Computed values

Compound, Symmetry, Case, Theory, Remark, Electron effective mass [m₀]
Rb2NaTa3O9, "P-3m1, No. 164", -, r2SCAN, -, 0.40
Pb2HfZrO6, "Fm-3m, No. 225", at the lattice parameters of Pb2HfTiO6, MS1, -, 0.26
KAgO2, "Pmmm, No. 47", -, SCAN, -, 0.76
MgBi2O4, C2/m, -, HSE06, doubtful, 0.62
Xe, "P63/mmc, No. 194", -, LDA (VWN), -, 0.44
Ag2ZnSiSe2Te2, C2, "+2% uniaxial strain along [100], other dimensions held", r2SCAN, -, 0.11
NaScAg2Cl6, "R3, No. 146", P = 3 GPa, PBEsol, doubtful, 2.51
CaTiSiGeO7, "P1, No. 1", -, r2SCAN, doubtful, 5.61
MgCd2Te3, "Cc, No. 9", uniaxial strain ε = -0.5% along [010], EV93, -, 0.15
Cl, "Pbca, No. 61", P = 6 GPa, rVV10, doubtful: it relaxed to a cell whose proportions differ from the given one's by over 8%, 0.87
scheelite LuNbO4, I41/a, -, r2SCAN, doubtful, 2.32
C24H16F4I2N2, "P-1, No. 2", uniaxial strain ε = -1.2% along [010], MS-PBEl, "doubtful: the cells may differ in a second way, such as a distortion that only some of them made, so their differences needn't come from the stated change", 4.67
Sr4PSbICl, "P-1, No. 2", P-1-type ordering, PBEsol, -, 0.38
NiAs-type MgTe, -, -, PBEsol, -, 0.28
Al7PAs4Sb2, R3m, -, PBEsol, doubtful: the gap is so narrow that the bands may be inverted, 0.34
K2SiBr6, "I4/m, No. 87", -, PBEsol, -, 0.47
MgZn3O4, Pmc21, +4.5% shear strain between [010] and [001], PBEsol, -, 0.21
SnGe3O8, "C2/m, No. 12", "[100] axis strained by +2%, remaining dimensions unchanged", GLLB-SC, -, 0.26
Mg2Cd2ZnSe5, "R3m, No. 160", -, r2SCAN, -, 0.23
BiF3, P63/mmc, -, AM05, -, 2.09
CO2, "C2/m, No. 12", -, r2SCAN+rVV10, doubtful, 1.28
SiP2O7, P63/m, -2% biaxial strain in the (0001) plane, PBEsol, -, 0.54
Na2SrBe2F8, "R-3m, No. 166", sheared by +2.4% between the [11-20] and [1-100] axes, PBEsol, -, 0.55
C26H16O2, P21/c, at 1.5 GPa, r2SCAN+D3(BJ), -, 1.16
α-tetrathiafulvalene (C6H4S4), "P21/c, No. 14", (001)-plane biaxial strain: +0.5%, rVV10, doubtful, 1.53
ZnGaAlS4, "I-4, No. 82", -, GLLB-SC, -, 0.29
Al4ZrGeS10, "Amm2, No. 38", "(100)-plane biaxial strain: +1%, cell clamped out of plane", r2SCAN, doubtful, 0.90
Be4ZnS5, "I-4m2, No. 119", -, mBJ, doubtful, 0.47
β-BeO, -, (100)-plane biaxial strain: +3%, WC, -, 0.54
Al5P3As2, "C2, No. 5", -, TASK, doubtful, 0.31
Al2Ga3N3As2, "C2, No. 5", (001)-plane biaxial strain: +3%, PBEsol, -, 0.10
ScB2N3, "Amm2, No. 38", -, r2SCAN, -, 0.73